DFT results

compound, symmetry, method, VRH shear modulus G [GPa], E_VRH [GPa], single-crystal elastic constant C11 [GPa], single-crystal elastic constant C12 [GPa], single-crystal elastic constant C13 [GPa], single-crystal elastic constant C33 [GPa]
Pb2LaTaO6, R-3, SevenNet-l3i5 (machine-learned potential), 32.68, 87.36, 136.0, 83.08, 57.00, 138.1